{"compound": "intragranular diffusion of Mo in bulk Rh", "method": "r2SCAN", "remark": "this method missed its lab check", "E_m(Mo_Rh–V_Rh) [eV]": 2.20}